Computed values

Calculations on MgCd₃SSe₃ (P1, No. 1) with PBEsol yield a volume of 27 Å³ per atom.